Crystal & Space group & Case & Theory & Remark & Result \\
\hline
CrB-type ScSi & Cmcm & Pb substituting for Sc, 1 in 14 & r2SCAN meta-GGA & - & lattice parameter along the a axis 4.044 Å; cell length b 9.945 Å; unit-cell edge length c 3.676 Å; ⟨dNN⟩ (dopant site, 7-fold coordination) 3.003 Å; relative change in mean atomic volume 2.180 % \\
Ga4AlN2As3 & R3m & - & r2SCAN meta-GGA & doubtful: it includes the strain energy of another functional's geometry & E_form -0.3 eV atom⁻¹ \\
Ti2RhPtCu2Al2 & P-4m2 & neutral Al-on-Cu antisite (site 2 of 2), 32-atom cell & GGA-PBEsol & - & electronic density of states near the Fermi level (within about 0.4 eV) 0.503 states/eV per atom \\
CsCuF3 (100) surface & P4/mbm, no. 127 & 6.4 Å thick layer & r2SCAN meta-GGA & doubtful & maximum local spin moment 0.763 Bohr magnetons \\